With r²SCAN molecular dynamics, we obtain for the recoil ejection of H from the surface of aminated monoclinic HfO2(001) with 3.8 bridging NH2 per 100 Å² and 3.8 bridging OH per 100 Å² (topmost H, bonded to 1 surface N atom, initial velocity along the outward normal, 1.06 nm² supercell, T = 0 K) (remark: not checked against measurements) an estimated asymptotic outward kinetic energy of H for an initial recoil energy of 5.673 eV of 0.20 eV and an estimated asymptotic outward kinetic energy of H for an initial recoil energy of 7.423 eV of 2.07 eV.